{"compound": "SrGa2Al", "space_group": "Pnma", "system": "(001) surface, 11.4 Å film", "method": "HSE06", "remark": "doubtful", "density of states within about 0.2 eV of the Fermi level [states/eV per atom]": 0.332}
{"compound": "Hf₂AlC MAX phase", "system": "(112̄0)-oriented surface, 6.5 Å thick film", "method": "HSE06", "density of states within about 0.2 eV of the Fermi level [states/eV per atom]": 0.454}
{"compound": "CoAuSn₆", "space_group": "No. 148", "system": "(101̄0)-oriented surface, 9.1 Å thick film", "method": "HSEsol", "remark": "doubtful", "density of states within about 0.2 eV of the Fermi level [states/eV per atom]": 0.340}
{"compound": "dihafnium nitride", "space_group": "No. 58", "method": "r²SCAN", "density of states within about 0.2 eV of the Fermi level [states/eV per atom]": 0.388}